Calculated properties

Q: What does r2SCAN+SOC give for a Co atom occupying a Pd lattice site (Co(Pd)) in B19 TiPd (25% Co)?
A: The density of electronic states g(E) within roughly 0.4 eV on either side of the Fermi level is 1.050 states/eV per atom.

Q: What does r2SCAN+SOC give for a neutral V vacancy (site 1 of 2) in V2HfTa2C5 [R3m] (40-atom cell)?
A: The density of electronic states g(E) within roughly 0.4 eV on either side of the Fermi level is 0.332 states/eV per atom.

Q: What does r²SCAN give for a Si atom occupying an Al lattice site (Si(Al)) in Sc4AlN3 [P63/mmc] (25% Si)?
A: The density of electronic states g(E) within roughly 0.4 eV on either side of the Fermi level is 0.217 states/eV per atom.

Task: estimate the optB86b-vdW result for a Ta atom occupying a Zr lattice site (Ta(Zr)) (next to 2 Ni and 10 Si) in Zr2NiSi3 [Fmmm] (1 in 8).
Answer: density of electronic states g(E) within roughly 0.4 eV on either side of the Fermi level 0.300 states/eV per atom

Task: estimate the r²SCAN result for a Mn atom occupying a Ni lattice site (Mn(Ni)) (site 2 of 2) in PtNi2CuAl4 [Pmmm] (1 in 8).
Answer: density of electronic states g(E) within roughly 0.4 eV on either side of the Fermi level 0.326 states/eV per atom

Q: What does MS-PBEl give for a Ti atom occupying a Ca lattice site (Ti(Ca)) in Ca2MgAg4Al3 [P-4m2] (25% Ti)?
A: The density of electronic states g(E) within roughly 0.4 eV on either side of the Fermi level is 0.460 states/eV per atom.

Task: estimate the GGA-PBEsol result for Mg3Y3Au2Ga [P-62m].
Answer: density of electronic states g(E) within roughly 0.4 eV on either side of the Fermi level 0.639 states/eV per atom

Task: estimate the GGA-PBEsol result for neutral Ca on the Co site (Ca(Co)) in CaLaCo4 [F-43m] (24-atom cell).
Answer: density of electronic states g(E) within roughly 0.4 eV on either side of the Fermi level 1.262 states/eV per atom, degree of spin polarisation around E_F -43.12 %, total magnetization of the cell 9.109 Bohr magnetons and largest atomic spin magnetic moment 0.819 Bohr magnetons

Task: estimate the MVS result for a neutral vacant S site (Vac(S)) in ordered In0.5Al0.5S [I4/mcm] (32-atom cell).
Answer: density of electronic states g(E) within roughly 0.4 eV on either side of the Fermi level 0.009 states/eV per atom

Q: What does GGA-PBEsol give for ordered Hf0.5Zr0.5Sb0.5As0.5 [P63mc]?
A: The density of electronic states g(E) within roughly 0.4 eV on either side of the Fermi level is 0.293 states/eV per atom.

Task: estimate the HISS result for a neutral vacant Pt site (Vac(Pt)) (site 3 of 7) in Pt7PdGe2Si6 [Pm] (32-atom cell).
Answer: density of electronic states g(E) within roughly 0.4 eV on either side of the Fermi level 0.183 states/eV per atom

Task: estimate the TM result for a Br atom occupying a S lattice site (Br(S)) (site 1 of 3) in Ti4PdS8 [C2/m] (1 in 16).
Answer: density of electronic states g(E) within roughly 0.4 eV on either side of the Fermi level 0.436 states/eV per atom